First-principles data

## Mn2FeB2 (Cmmm, #65)
r2SCAN results
real dielectric function ε1(633 nm): -5.3
imaginary part of the dielectric function at 633 nm: 21

## ZrPo (P63/mmc)
r2SCAN results
real dielectric function ε1(633 nm): 1.7
imaginary part of the dielectric function at 633 nm: 20

## DyMgPd (P-62m, #189)
r2SCAN results
real dielectric function ε1(633 nm): -8.3
imaginary part of the dielectric function at 633 nm: 15

## Ta5Nb2Ni6 (R-3m, #166)
r2SCAN results
real dielectric function ε1(633 nm): -3.7
imaginary part of the dielectric function at 633 nm: 23

## ScTaRh2 (P4/mmm, #123)
r2SCAN results
real dielectric function ε1(633 nm): -0.83
imaginary part of the dielectric function at 633 nm: 18

## Ba3Pt4Ge4 (Immm, #71)
r2SCAN results
real dielectric function ε1(633 nm): -4.4
imaginary part of the dielectric function at 633 nm: 12

## Pd9In2Sn (P4/mmm)
r2SCAN results
real dielectric function ε1(633 nm): -13
imaginary part of the dielectric function at 633 nm: 31

## HoNiAl (P-62m, #189)
r2SCAN results
real dielectric function ε1(633 nm): 4.7
imaginary part of the dielectric function at 633 nm: 20

## CaLaPdGa (F-43m, #216)
r2SCAN results
real dielectric function ε1(633 nm): 3.6
imaginary part of the dielectric function at 633 nm: 13

## Sr2IrZn3Sn4 (P-4m2)
r2SCAN results
real dielectric function ε1(633 nm): -0.89
imaginary part of the dielectric function at 633 nm: 18

## MgNi2-type ThMg2
r2SCAN results
real dielectric function ε1(633 nm): -20
imaginary part of the dielectric function at 633 nm: 25

## UCu4Au (F-43m, #216)
r2SCAN results
real dielectric function ε1(633 nm): 11
imaginary part of the dielectric function at 633 nm: 19